InZnPS (space group R3m), Va_P center by r²SCAN with HSE06 band edges (remark: further charges may be stable) → zero-phonon line for hole capture in charge state 0 0.88 eV, d_FC (hole capture, initial charge state 0) 0.27 eV, average phonon energy ⟨ħω⟩ for hole trapping at a defect of charge 0 24 meV, lower bound to the Huang-Rhys S factor for hole capture at a centre in charge state 0 11.1, classical hole capture barrier from the configuration coordinate diagram (initial charge 0) 0.35 eV, luminescence band maximum for radiative capture of a hole by the defect with charge 0 0.61 eV